GaAl3N4 [Pm], +2.25% biaxial strain in the (001) plane, other dimensions held
functional: PBEsol
remark: without LO-TO splitting
highest zone-center phonon: 691 cm-1

CdI$_2$, atomically thin sheet
functional: LDA
remark: without LO-TO splitting
highest zone-center phonon: 154 cm-1

TiS [Fm-3m]
functional: GFN1-xTB (tight binding)
density of states within about 0.2 eV of the Fermi level: 6.455 states/eV per atom
mean Fermi velocity: 0.488 10⁵ m/s

TiNb$_2$Sr$_3$O$_9$ [P-3m1, no. 164]
functional: MACE-MPA-0 (machine-learned potential)
formation energy: -3.0 eV/atom